Task: estimate the DFT-PBEsol result for Mo3WSi8 (space group Immm).
Answer: lowest optical phonon at the zone centre (negative if imaginary) 177.9 cm⁻¹

Task: estimate the PET-MAD-S 1.6 (machine-learned potential) result for TiZrSi2 (space group P21/m, no. 11).
Answer: lowest optical phonon at the zone centre (negative if imaginary) 155.4 cm⁻¹

Q: What does SevenNet-0 (machine-learned potential) give for Fe2GeSi (space group P21, no. 4)?
A: The lowest optical phonon at the zone centre (negative if imaginary) is 100.8 cm⁻¹.

Task: estimate the DFT-PBEsol result for Y2Sc3N5 (space group Immm).
Answer: lowest optical phonon at the zone centre (negative if imaginary) 140.4 cm⁻¹